Computed values

Formula & Space group & Functional & Result \\
\hline
ThCr2Si2-type SrCo2Si2 & I4/mmm & DFT-r2SCAN & mean linear CTE at 300 K 9.8 ×10⁻⁶ K⁻¹; linear thermal expansivity α averaged over the range 300–1000 K 10.5 ×10⁻⁶ K⁻¹; fully quasi-harmonic thermal expansion coefficient at 300 K 10.3 ×10⁻⁶ K⁻¹; electronic contribution to the thermal expansion coefficient 0.1 ×10⁻⁶ K⁻¹; isochoric temperature derivative of pressure at 300 K 2.0 MPa/K \\
CdTe$_2$Zn & P$\bar{4}$m2, #115 & r2SCAN+rVV10 & mean linear CTE at 300 K 7.1 ×10⁻⁶ K⁻¹; linear thermal expansivity α averaged over the range 300–1000 K 7.4 ×10⁻⁶ K⁻¹; fully quasi-harmonic thermal expansion coefficient at 300 K 7.4 ×10⁻⁶ K⁻¹; Gruneisen constant at 300 K 0.77; isochoric temperature derivative of pressure at 300 K 0.98 MPa/K; zero-point volume expansion 0.31 % of volume \\